Relaxed structures from a DFT study of a Si vacancy near the interface of HfO2/SiO2 on Si0.75Ge0.25(001) strained to Si

They can include metastable forms and reference structures, such as a clean host or a free molecule. Learned potentials proposed many of the starting structures, and made any amorphous part.

A periodic cell (Ge22H4Hf33O130Si99), relaxed in r2SCAN:
288
Lattice="10.8885 0 0 0 10.8885 0 1.0626 -0.3853 38.1647" pbc="T T T"
O 2.777 2.851 0.08
O 8.405 8.052 0.126
Si 4.035 3.886 0.219
Si 9.482 9.27 0.208
Si 4.052 9.352 0.224
Si 1.585 1.773 0.332
Si 1.974 7.04 0.296
Si 7.546 1.844 0.446
Si 7.23 6.976 0.42
Si 9.186 3.608 0.483
Ge 2.876 0.072 1.502
Si 0.269 8.165 1.537
Si 8.47 0.054 1.621
Si 5.688 2.774 1.57
Ge 5.61 8.228 1.615
Si 3.078 5.531 1.674
Ge 0.051 2.742 1.815
Ge 8.304 5.37 1.78
Si 4.496 1.21 2.864
Ge 1.602 4.173 3.005
Si 9.783 6.837 2.959
Si 1.586 9.559 2.982
Ge 6.773 9.888 2.974
Si 4.373 6.852 3.12
Si 9.72 1.255 3.189
Si 6.896 4.048 3.15
Ge 3.07 2.615 4.341
Ge 8.287 8.289 4.329
Si 3.079 8.355 4.403
Si 8.182 2.539 4.454
Si 0.202 5.51 4.454
Si 5.657 5.467 4.522
Si 0.266 10.84 4.473
Si 1.643 6.91 5.722
Ge 6.627 1.016 5.79
Si 1.617 1.356 5.797
Si 9.668 4.024 5.753
Si 4.29 4.065 5.8
Si 7.042 6.85 5.82
Si 9.734 9.518 5.773
Si 4.548 9.796 5.862
Si 0.209 2.725 7.137
Ge 2.914 5.474 7.143
Ge 8.345 -0.042 7.18
Si 2.995 0.071 7.205
Si 5.571 2.676 7.173
Si 8.402 5.452 7.152
Ge 11.082 8.131 7.151
Si 5.694 8.212 7.206
Si 9.735 1.37 8.519
Si 1.534 4.107 8.535
Ge 6.982 4.068 8.5
Si 4.316 6.816 8.539
Ge 1.58 9.552 8.535
Si 4.282 1.415 8.638
Si 9.73 6.775 8.584
Si 7.047 9.497 8.634
Si 5.695 0.027 9.945
Si 11.037 -0.009 9.901
Ge 8.356 2.692 9.946
Si 2.921 2.812 9.932
Si 5.632 5.444 9.924
Si 11.094 5.437 9.95
Si 8.389 8.14 9.982
Ge 2.963 8.163 9.959
Si 1.538 1.387 11.141
Si 9.696 4.104 11.287
Si 1.56 6.796 11.331
Si 6.986 6.789 11.294
Si 4.372 9.555 11.289
Si 7.005 1.335 11.406
Si 4.306 4.119 11.367
Si 9.712 9.529 11.363
Ge 2.952 0.095 12.512
Ge 11.042 2.644 12.556
Ge 8.329 5.45 12.713
Si 2.974 5.53 12.716
Ge 5.68 8.171 12.743
Si 11.104 8.168 12.697
Si 8.34 -0.039 12.802
Si 5.659 2.725 12.767
Ge 1.557 4.058 13.888
Si 1.648 9.584 13.889
Si 4.284 1.322 14.078
Si 9.762 1.302 14.08
Si 9.742 6.832 14.087
Si 6.978 4.082 14.182
Si 4.234 6.904 14.196
Ge 7.035 9.503 14.346
Si 2.636 2.491 15.238
Si 10.915 5.194 15.244
Si 0.544 0.162 15.312
Si 8.706 2.948 15.339
Si 3.26 8.762 15.369
Si 5.058 10.407 15.399
Si 5.834 5.746 15.459
Si 8.251 7.817 15.633
O 1.567 1.362 15.752
O 9.813 4.083 15.812
O 7.062 6.734 15.898
H 0.798 5.801 16.349
O 3.061 3.295 16.583
O 8.177 2.172 16.679
O 11.185 10.232 16.719
H 5.313 -0.042 16.802
O 2.475 8.64 16.839
O 5.103 5.405 16.878
O 8.898 8.062 17.129
Si 1.271 9.349 17.693
O 6.476 3.55 18.044
Si 2.591 3.365 18.129
Si 7.854 2.707 18.173
O 1.066 3.96 18.243
O 10.027 5.893 18.168
Si 5.309 4.644 18.281
Si 9.783 7.483 18.369
O 11.217 8.232 18.389
O 2.681 1.885 18.746
O 9.224 3.452 18.668
O 3.825 4.203 18.801
Si 10.5 4.475 18.818
O 1.952 10.25 18.853
O 7.431 1.5 19.137
O 5.942 5.568 19.453
Si 2.06 0.745 19.692
O 8.998 7.727 19.797
O 0.56 1.271 20.056
O 6.657 10.065 20.147
Si 7.522 0.54 20.42
O 10.726 4.725 20.389
O 9.119 0.252 20.597
O 2.922 0.562 21.042
Si 6.379 5.182 20.967
Si 10.38 1.026 21.218
O 7.823 4.525 21.239
Si 9.19 7.983 21.391
Hf 5.99 8.794 21.478
O 5.276 4.149 21.597
O 6.375 6.654 21.671
O 10.359 8.947 21.748
O 7.07 1.202 21.814
O 3.242 5.749 21.824
Hf 9.709 4.456 21.993
O 4.137 8.223 22.042
O 10.019 2.409 22.063
O 9.316 6.573 22.245
O 7.849 8.564 22.218
O 2.844 3.131 22.328
O 1.539 7.687 22.313
Si 3.88 4.356 22.353
O 11.032 0.272 22.5
Si 3.003 7.176 22.531
O 5.381 10.27 22.741
Hf 3.14 1.025 22.952
O 11.283 4.805 23.308
Hf 0.683 9.226 23.287
Hf 7.572 6.629 23.495
O 2.575 9.946 23.453
Hf 6.569 0.84 23.702
O 4.895 1.95 23.748
O 1.581 1.804 23.895
O 3.83 4.592 24.01
O 6.46 5.001 23.979
Hf 10.425 1.53 24.12
O 8.85 4.855 24.112
O 8.399 1.973 24.17
O 3.336 7.199 24.207
O 5.87 7.608 24.2
Hf 1.836 3.819 24.335
Hf 4.428 9.185 24.289
O 11.452 7.82 24.822
Hf 10.419 6.024 24.894
O 8.719 7.444 24.949
O 10.625 10.592 24.896
Hf 5.029 5.915 25.143
O 6.21 10.137 25.056
O 3.706 0.328 25.22
Hf 7.492 3.598 25.172
O 10.989 3.063 25.419
O 1.369 5.471 25.628
O 6.571 1.662 25.71
Hf 4.532 2.189 25.884
O 2.707 3.001 26.06
O 5.577 4.003 26.089
Hf 2.145 7.307 26.171
O 3.705 8.762 26.192
O 6.688 6.264 26.482
O 3.749 6.014 26.667
O 8.591 9.76 26.684
O 9.779 5.986 26.768
Hf 6.807 -0.256 26.922
Hf 8.287 7.577 26.945
O 1.445 0.764 27.009
O 1.27 9.109 27.03
Hf 10.511 10.409 26.95
O 7.985 3.748 27.065
Hf 3.009 10.463 27.066
O 9.913 1.442 27.194
Hf 0.928 2.704 27.317
O 4.681 0.878 27.515
O 6.483 8.805 27.721
Hf 6.497 4.906 28.049
O 1.932 6.892 28.23
O 9.962 7.936 28.18
O 7.255 1.122 28.355
O 10.379 3.903 28.36
Hf 8.865 2.486 28.536
O 2.23 3.78 28.478
O 4.893 3.655 28.61
Hf 3.366 5.461 28.651
O 8.012 6.162 28.705
Hf 9.945 5.845 28.91
O 5.211 6.377 29.007
O 2.762 9.707 29.028
O 10.609 10.323 29.034
Hf 0.823 8.501 29.138
Hf 5.585 1.869 29.363
O 0.914 1.856 29.505
O 7.287 3.462 29.561
Hf 5.748 8.316 29.551
O 5.396 10.472 29.823
O 3.716 1.495 30.057
O 11.057 6.928 30.274
O 9.269 1.875 30.431
Hf 2.345 2.959 30.358
O 2.894 5.103 30.539
O 7.363 8.179 30.529
Hf 10.888 0.481 30.742
Hf 3.593 10.35 30.684
O 9.522 4.663 30.887
O 0.91 9.352 31.046
O 4.39 8.459 31.056
O 5.834 2.501 31.393
Hf 7.914 3.239 31.55
O 1.932 0.846 31.762
O 1.038 3.681 31.804
Si 10.56 4.499 32.105
Si 7.693 8.39 32.096
O 3.483 3.369 32.23
O 7.062 4.923 32.236
Hf 11.148 7.862 32.302
O 9.864 0.08 32.429
O 2.376 7.203 32.423
O 9.156 7.834 32.361
O 7.444 9.941 32.454
Hf 2.496 5.174 32.615
Si 4.816 2.591 32.669
O 7.789 1.695 32.775
O 11.218 5.806 32.778
O 6.486 7.582 32.922
O 3.195 9.826 32.868
O 4.247 1.106 33.039
Si 8.389 0.235 33.066
O 4.708 5.933 33.1
Hf 4.035 7.939 33.13
Si 2.733 0.466 33.151
O 9.735 3.584 33.202
Si 6.357 5.928 33.252
O 5.427 3.311 33.999
O 11.177 8.713 34.093
O 1.907 0.775 34.468
O 2.414 5.168 34.578
O 8.239 0.053 34.688
O 7.162 5.828 34.671
Si 9.957 3.431 34.864
O 3.395 7.573 34.984
O 11.482 2.879 35.204
O 8.76 2.505 35.392
O 9.62 4.907 35.415
O 9.234 7.463 35.4
O 3.47 2.534 35.475
Si 5.096 2.792 35.526
Si 10.736 8.127 35.523
Si 1.934 1.963 35.583
Si 8.469 6.051 35.623
Si 2.41 6.414 35.606
Si 7.787 1.233 35.695
O 6.173 1.558 35.666
O 11.795 6.957 35.877
O 5.428 3.791 36.774
O 10.802 9.202 36.773
O 1.832 1.288 37.053
O 2.795 5.824 37.079
O 7.869 5.971 37.131
O 8.137 0.772 37.192
H 5.757 9.518 37.166
H 10.792 3.709 37.363
O 3.989 7.873 37.936

A periodic cell (Ge22H4Hf33O130Si99, charge -2), relaxed in r2SCAN:
288
Lattice="10.8885 0 0 0 10.8885 0 1.0626 -0.3853 38.1647" pbc="T T T"
O 2.824 2.789 0.025
O 8.355 8.096 0.089
Si 4.026 9.317 0.244
Si 9.45 9.295 0.243
Si 1.606 1.745 0.343
Si 4.053 3.852 0.25
Si 1.95 7.018 0.33
Si 7.197 7.012 0.448
Si 7.557 1.856 0.48
Si 9.194 3.623 0.497
Ge 2.873 0.04 1.525
Si 0.237 8.164 1.542
Si 5.699 2.742 1.617
Si 8.439 0.07 1.676
Si 3.077 5.499 1.675
Ge 5.588 8.257 1.669
Ge 0.079 2.741 1.798
Ge 8.29 5.397 1.767
Si 4.554 1.105 2.91
Ge 1.621 4.144 3.031
Si 9.75 6.854 2.982
Si 1.565 9.521 2.996
Si 4.338 6.834 3.131
Ge 6.664 10.002 3.067
Si 9.733 1.299 3.201
Si 6.935 4.053 3.165
Ge 3.103 2.566 4.358
Si 2.982 8.257 4.443
Ge 8.244 8.322 4.357
Si 8.281 2.637 4.512
Si 0.193 5.501 4.457
Si 5.656 5.462 4.51
Si 0.258 10.84 4.462
Ge 6.72 1.073 5.552
Si 1.596 6.852 5.72
Si 4.465 9.699 5.659
Si 1.627 1.321 5.806
Si 4.321 4.039 5.802
Si 9.711 4.062 5.752
Si 7.014 6.852 5.831
Si 9.723 9.537 5.784
Si 3.021 -0.03 7.133
Ge 8.324 0.041 7.122
Si 5.67 2.634 7.09
Si 0.223 2.716 7.132
Ge 2.923 5.45 7.133
Si 8.4 5.458 7.149
Ge 11.074 8.127 7.145
Si 5.603 8.223 7.142
Si 4.315 1.375 8.53
Si 9.744 1.351 8.509
Si 1.551 4.087 8.527
Ge 6.966 4.063 8.48
Si 4.33 6.801 8.526
Si 7.018 9.513 8.536
Ge 1.575 9.563 8.52
Si 9.72 6.781 8.578
Si 5.695 0.017 9.899
Si 11.036 -0.019 9.9
Ge 8.359 2.691 9.918
Si 2.959 2.767 9.876
Si 5.631 5.429 9.918
Si 11.099 5.432 9.929
Ge 2.956 8.15 9.931
Si 8.356 8.166 9.93
Si 1.56 1.372 11.115
Si 4.311 4.088 11.343
Si 9.7 4.096 11.263
Si 1.563 6.789 11.315
Si 6.982 6.798 11.264
Si 4.373 9.548 11.256
Si 9.692 9.527 11.342
Si 7.004 1.325 11.373
Ge 2.964 0.085 12.499
Ge 11.058 2.64 12.525
Si 5.663 2.705 12.75
Si 2.977 5.509 12.691
Ge 8.335 5.457 12.679
Ge 5.678 8.171 12.723
Si 11.094 8.163 12.672
Si 8.334 -0.039 12.788
Ge 1.56 4.05 13.879
Si 1.645 9.576 13.873
Si 4.293 1.307 14.074
Si 9.768 1.304 14.057
Si 6.986 4.082 14.147
Si 9.741 6.83 14.073
Si 4.236 6.891 14.174
Ge 7.027 9.504 14.336
Si 2.641 2.477 15.22
Si 10.914 5.19 15.225
Si 0.547 0.163 15.292
Si 8.712 2.957 15.311
Si 3.257 8.746 15.349
Si 5.846 5.74 15.431
Si 5.051 10.391 15.402
Si 8.244 7.816 15.612
O 1.573 1.355 15.765
O 9.815 4.084 15.827
O 7.062 6.728 15.913
H 0.787 5.796 16.342
O 3.07 3.276 16.583
O 8.168 2.192 16.666
O 11.184 10.238 16.716
H 5.281 -0.079 16.819
O 2.473 8.63 16.839
O 5.126 5.376 16.866
O 8.889 8.059 17.129
Si 1.271 9.348 17.671
Si 2.597 3.362 18.115
O 6.474 3.529 18.11
Si 7.864 2.701 18.16
O 10.028 5.898 18.189
O 1.071 3.956 18.252
Si 5.31 4.639 18.272
Si 9.782 7.491 18.354
O 11.213 8.243 18.396
O 9.228 3.448 18.68
O 2.683 1.893 18.769
O 3.824 4.206 18.801
Si 10.504 4.472 18.807
O 1.949 10.246 18.851
O 7.478 1.473 19.123
O 5.93 5.575 19.455
Si 2.054 0.739 19.682
O 9.004 7.734 19.802
O 11.44 1.261 20.059
O 6.659 10.063 20.157
Si 7.527 0.539 20.419
O 10.728 4.712 20.389
O 9.116 0.235 20.645
O 2.908 0.557 21.046
Si 6.374 5.179 20.959
Si 10.386 1.02 21.229
O 7.819 4.527 21.25
Si 9.19 7.979 21.39
Hf 5.991 8.784 21.472
O 5.273 4.148 21.602
O 6.369 6.647 21.678
O 7.055 1.214 21.805
O 3.239 5.749 21.833
O 10.351 8.945 21.779
Hf 9.711 4.453 21.983
O 10.025 2.404 22.076
O 4.137 8.222 22.051
O 9.318 6.568 22.249
O 7.845 8.553 22.221
O 2.839 3.133 22.334
O 1.539 7.687 22.325
Si 3.877 4.355 22.355
O 11.051 0.273 22.51
Si 3.003 7.177 22.539
O 5.392 10.26 22.742
Hf 3.132 1.023 22.947
O 11.28 4.802 23.315
Hf 0.685 9.227 23.301
Hf 7.573 6.621 23.493
O 2.58 9.944 23.462
Hf 6.569 0.841 23.694
O 4.891 1.944 23.744
O 1.583 1.805 23.907
O 3.83 4.59 24.015
O 6.458 4.996 23.985
Hf 10.427 1.531 24.129
O 8.848 4.855 24.123
O 8.399 1.969 24.172
O 3.338 7.198 24.214
O 5.871 7.604 24.207
Hf 1.835 3.819 24.343
Hf 4.433 9.185 24.294
O 11.451 7.821 24.834
Hf 10.417 6.024 24.899
O 10.625 10.592 24.904
O 8.716 7.443 24.951
O 6.211 10.14 25.059
O 3.708 0.325 25.227
Hf 7.491 3.596 25.178
Hf 5.03 5.913 25.15
O 10.99 3.062 25.428
O 1.369 5.472 25.632
O 6.569 1.664 25.707
Hf 4.53 2.184 25.883
O 2.708 3.002 26.068
O 5.576 4.001 26.094
Hf 2.148 7.307 26.181
O 3.707 8.762 26.198
O 6.687 6.266 26.488
O 3.749 6.012 26.671
O 8.59 9.764 26.689
O 9.781 5.992 26.773
Hf 6.804 -0.249 26.926
O 1.447 0.763 27.011
Hf 8.288 7.579 26.95
O 1.274 9.111 27.037
Hf 10.511 10.408 26.963
O 7.987 3.753 27.066
Hf 3.011 10.462 27.077
O 9.914 1.441 27.202
Hf 0.932 2.703 27.333
O 4.687 0.879 27.515
O 6.479 8.814 27.726
Hf 6.502 4.909 28.058
O 1.944 6.9 28.237
O 9.964 7.945 28.181
O 7.258 1.131 28.355
O 10.382 3.91 28.36
Hf 8.869 2.491 28.548
O 2.233 3.786 28.482
O 4.897 3.668 28.619
Hf 3.374 5.462 28.664
O 8.014 6.172 28.707
Hf 9.946 5.849 28.923
O 5.217 6.385 29.01
O 2.765 9.72 29.041
O 10.611 10.327 29.04
Hf 0.825 8.504 29.153
Hf 5.589 1.877 29.378
O 0.917 1.863 29.498
O 7.295 3.471 29.565
Hf 5.745 8.326 29.562
O 5.406 10.491 29.833
O 3.715 1.508 30.047
O 11.063 6.927 30.269
O 9.279 1.883 30.431
Hf 2.343 2.968 30.37
O 2.895 5.105 30.542
O 7.361 8.187 30.531
Hf 3.603 10.364 30.7
Hf 10.892 0.485 30.753
O 9.527 4.675 30.883
O 4.389 8.473 31.057
O 0.9 9.355 31.055
O 5.831 2.517 31.394
Hf 7.916 3.253 31.569
O 1.933 0.852 31.752
O 1.032 3.686 31.806
Si 10.557 4.508 32.112
Si 7.694 8.39 32.102
O 3.481 3.373 32.233
O 7.051 4.935 32.228
O 9.158 7.829 32.346
Hf 11.15 7.875 32.338
O 9.863 0.088 32.426
O 2.377 7.211 32.426
O 7.452 9.942 32.457
Hf 2.497 5.181 32.638
Si 4.816 2.598 32.68
O 7.785 1.69 32.753
O 11.219 5.815 32.775
O 6.482 7.586 32.92
O 3.184 9.832 32.865
O 4.248 1.099 33.002
Si 8.389 0.238 33.079
O 4.702 5.94 33.1
Si 2.728 0.476 33.154
O 9.718 3.601 33.199
Hf 4.027 7.945 33.16
Si 6.354 5.932 33.263
O 5.431 3.31 34.003
O 11.154 8.738 34.102
O 1.897 0.792 34.455
O 2.406 5.186 34.58
O 8.24 0.062 34.691
O 7.158 5.832 34.668
Si 9.949 3.444 34.882
O 3.382 7.573 34.986
O 11.481 2.889 35.18
O 3.468 2.543 35.436
O 8.745 2.51 35.363
O 9.604 4.923 35.41
O 9.22 7.476 35.375
Si 5.098 2.79 35.548
Si 10.712 8.153 35.55
O 6.17 1.544 35.643
Si 1.933 1.971 35.594
Si 8.456 6.07 35.648
Si 2.391 6.419 35.636
Si 7.786 1.235 35.718
O 11.776 6.972 35.847
O 5.446 3.781 36.781
O 10.786 9.222 36.783
O 1.845 1.279 37.039
O 2.755 5.812 37.088
O 7.841 6.006 37.135
O 8.151 0.791 37.201
H 5.724 9.476 37.171
H 10.766 3.691 37.347
O 3.967 7.836 37.925

A periodic cell (Ge22H4Hf33O130Si99, charge -1, net moment 1 μB), relaxed in r2SCAN:
288
Lattice="10.8885 0 0 0 10.8885 0 1.0626 -0.3853 38.1647" pbc="T T T"
O 2.798 2.81 0.05
O 8.367 8.072 0.105
Si 4.039 3.861 0.236
Si 4.028 9.326 0.228
Si 9.455 9.278 0.227
Si 1.591 1.752 0.337
Si 1.951 7.02 0.312
Si 7.208 6.983 0.43
Si 7.548 1.849 0.463
Si 9.189 3.613 0.492
Ge 2.869 0.049 1.51
Si 0.243 8.159 1.538
Si 5.692 2.755 1.596
Ge 5.586 8.226 1.629
Si 8.447 0.061 1.652
Si 3.068 5.505 1.672
Ge 0.062 2.734 1.808
Ge 8.293 5.38 1.774
Si 4.525 1.147 2.881
Ge 1.608 4.15 3.022
Si 9.759 6.843 2.974
Si 1.566 9.535 2.984
Ge 6.705 9.925 3.001
Si 4.349 6.831 3.12
Si 9.72 1.276 3.201
Si 6.916 4.047 3.161
Ge 8.258 8.309 4.343
Ge 3.091 2.584 4.35
Si 3.005 8.28 4.413
Si 8.231 2.59 4.496
Si 0.19 5.498 4.457
Si 5.652 5.461 4.516
Si 0.258 10.837 4.467
Ge 6.67 1.054 5.658
Si 1.606 6.869 5.724
Si 1.618 1.34 5.799
Si 4.309 4.047 5.806
Si 9.687 4.041 5.754
Si 7.029 6.846 5.823
Si 9.721 9.534 5.781
Si 4.444 9.682 5.783
Ge 8.335 0.021 7.148
Si 0.216 2.722 7.137
Si 5.641 2.663 7.134
Ge 2.918 5.458 7.138
Ge 11.072 8.132 7.147
Si 3.001 0.032 7.175
Si 8.403 5.456 7.154
Si 5.658 8.206 7.183
Si 9.744 1.36 8.519
Si 1.544 4.096 8.534
Ge 6.974 4.076 8.499
Si 4.321 6.804 8.538
Ge 1.575 9.557 8.529
Si 4.31 1.402 8.58
Si 9.725 6.781 8.583
Si 7.038 9.516 8.58
Si 5.697 0.024 9.921
Si 11.041 -0.011 9.906
Ge 8.361 2.696 9.933
Si 2.945 2.789 9.904
Si 5.635 5.442 9.93
Si 11.098 5.436 9.94
Ge 2.961 8.158 9.946
Si 8.372 8.158 9.954
Si 1.555 1.381 11.131
Si 9.7 4.102 11.277
Si 1.563 6.794 11.325
Si 6.986 6.801 11.283
Si 4.374 9.554 11.273
Si 7.007 1.333 11.388
Si 4.31 4.104 11.358
Si 9.704 9.53 11.354
Ge 2.962 0.092 12.509
Ge 11.054 2.645 12.541
Si 2.977 5.521 12.705
Ge 8.334 5.457 12.697
Ge 5.681 8.176 12.736
Si 11.1 8.167 12.686
Si 8.339 -0.036 12.796
Si 5.664 2.717 12.76
Ge 1.561 4.056 13.886
Si 1.649 9.582 13.882
Si 4.292 1.317 14.079
Si 9.768 1.306 14.069
Si 9.744 6.834 14.082
Si 6.984 4.085 14.166
Si 4.237 6.901 14.185
Ge 7.033 9.508 14.343
Si 2.641 2.486 15.23
Si 10.916 5.193 15.236
Si 0.547 0.165 15.302
Si 8.711 2.954 15.326
Si 5.841 5.747 15.446
Si 3.261 8.757 15.36
Si 5.057 10.403 15.404
Si 8.249 7.82 15.624
O 1.572 1.36 15.76
O 9.816 4.085 15.822
O 7.062 6.735 15.907
H 0.793 5.8 16.347
O 3.067 3.286 16.585
O 8.177 2.181 16.674
O 11.185 10.236 16.717
H 5.297 -0.058 16.815
O 2.475 8.637 16.84
O 5.114 5.396 16.872
O 8.894 8.063 17.131
Si 1.272 9.35 17.681
Si 2.594 3.365 18.124
O 6.475 3.542 18.068
Si 7.859 2.706 18.165
O 1.068 3.958 18.25
O 10.03 5.897 18.179
Si 5.31 4.644 18.274
Si 9.783 7.489 18.362
O 11.215 8.24 18.393
O 9.224 3.453 18.675
O 2.683 1.891 18.762
O 3.825 4.207 18.801
Si 10.502 4.474 18.813
O 1.95 10.25 18.852
O 7.449 1.493 19.134
O 5.938 5.57 19.454
Si 2.057 0.743 19.688
O 9.002 7.73 19.8
O 11.443 1.266 20.058
O 6.657 10.065 20.153
Si 7.523 0.541 20.42
O 10.726 4.719 20.39
O 9.116 0.245 20.621
O 2.913 0.558 21.046
Si 6.375 5.179 20.964
Si 10.383 1.023 21.224
O 7.82 4.525 21.248
Si 9.188 7.98 21.392
Hf 5.989 8.788 21.474
O 5.273 4.147 21.6
O 6.369 6.649 21.675
O 7.06 1.207 21.811
O 3.239 5.747 21.829
O 10.352 8.946 21.766
Hf 9.709 4.454 21.989
O 4.136 8.221 22.048
O 10.021 2.406 22.071
O 9.315 6.57 22.248
O 7.845 8.557 22.22
O 2.84 3.131 22.331
O 1.537 7.686 22.319
Si 3.877 4.354 22.354
O 11.041 0.272 22.505
Si 3.001 7.175 22.535
O 5.385 10.263 22.742
Hf 3.134 1.022 22.951
O 11.28 4.803 23.312
Hf 0.683 9.225 23.295
Hf 7.571 6.623 23.494
O 2.576 9.943 23.459
Hf 6.567 0.839 23.698
O 4.89 1.945 23.747
O 1.58 1.803 23.902
O 3.828 4.589 24.013
O 6.457 4.996 23.983
Hf 10.424 1.529 24.125
O 8.847 4.853 24.118
O 8.397 1.968 24.172
O 3.335 7.196 24.211
O 5.868 7.603 24.204
Hf 1.834 3.817 24.339
Hf 4.429 9.182 24.292
O 11.45 7.818 24.828
Hf 10.416 6.022 24.897
O 10.623 10.59 24.9
O 8.715 7.441 24.951
Hf 5.028 5.912 25.147
O 6.209 10.136 25.058
O 3.706 0.324 25.225
Hf 7.49 3.595 25.175
O 10.988 3.061 25.424
O 1.367 5.469 25.631
O 6.568 1.66 25.71
Hf 4.529 2.184 25.886
O 2.706 2.999 26.064
O 5.575 3.999 26.092
Hf 2.144 7.305 26.176
O 3.704 8.76 26.195
O 6.685 6.262 26.486
O 3.747 6.01 26.669
O 8.589 9.758 26.687
O 9.778 5.986 26.771
Hf 6.804 -0.256 26.924
Hf 8.285 7.575 26.948
O 1.444 0.761 27.01
O 1.27 9.108 27.034
Hf 10.509 10.406 26.956
O 7.984 3.747 27.066
Hf 3.008 10.46 27.073
O 9.911 1.439 27.198
Hf 0.927 2.701 27.325
O 4.681 0.875 27.516
O 6.478 8.807 27.724
Hf 6.497 4.904 28.054
O 1.936 6.893 28.234
O 9.961 7.937 28.181
O 7.254 1.123 28.355
O 10.378 3.904 28.36
Hf 8.865 2.485 28.542
O 2.229 3.78 28.48
O 4.893 3.657 28.613
Hf 3.368 5.458 28.657
O 8.01 6.163 28.706
Hf 9.943 5.844 28.917
O 5.211 6.377 29.009
O 2.761 9.711 29.035
O 10.608 10.322 29.037
Hf 0.821 8.499 29.146
Hf 5.585 1.87 29.371
O 0.913 1.856 29.501
O 7.288 3.462 29.563
Hf 5.744 8.317 29.557
O 5.399 10.478 29.829
O 3.713 1.498 30.052
O 11.057 6.924 30.272
O 9.271 1.876 30.431
Hf 2.342 2.96 30.364
O 2.893 5.1 30.54
O 7.359 8.18 30.53
Hf 10.888 0.48 30.748
Hf 3.596 10.353 30.692
O 9.521 4.666 30.884
O 4.386 8.462 31.056
O 0.901 9.35 31.051
O 5.829 2.506 31.394
Hf 7.912 3.241 31.56
O 1.93 0.845 31.757
O 1.032 3.681 31.804
Si 10.555 4.5 32.107
Si 7.69 8.386 32.1
O 3.478 3.367 32.232
O 7.053 4.924 32.231
Hf 11.145 7.865 32.321
O 9.86 0.079 32.427
O 2.373 7.204 32.424
O 9.153 7.826 32.355
O 7.444 9.937 32.458
Hf 2.493 5.174 32.626
Si 4.813 2.591 32.675
O 7.783 1.687 32.763
O 11.215 5.807 32.776
O 6.479 7.579 32.92
O 3.186 9.825 32.866
O 4.245 1.098 33.02
Si 8.386 0.232 33.073
O 4.701 5.931 33.099
Hf 4.027 7.937 33.145
Si 2.728 0.467 33.152
O 9.724 3.586 33.198
Si 6.351 5.925 33.256
O 5.426 3.307 34.002
O 11.16 8.722 34.098
O 1.899 0.778 34.462
O 2.403 5.173 34.577
O 8.238 0.054 34.691
O 7.156 5.825 34.667
Si 9.951 3.432 34.87
O 3.385 7.567 34.985
O 11.478 2.878 35.19
O 8.749 2.504 35.375
O 9.611 4.911 35.406
O 9.222 7.465 35.387
O 3.465 2.535 35.455
Si 5.094 2.786 35.538
Si 10.719 8.137 35.538
Si 1.931 1.962 35.589
Si 8.46 6.054 35.633
Si 2.395 6.412 35.62
Si 7.784 1.23 35.707
O 6.168 1.546 35.653
O 11.781 6.964 35.864
O 5.434 3.779 36.779
O 10.785 9.209 36.78
O 1.834 1.279 37.045
O 2.767 5.809 37.082
O 7.854 5.976 37.13
O 8.142 0.78 37.197
H 5.727 9.486 37.16
H 10.776 3.695 37.355
O 3.964 7.848 37.929
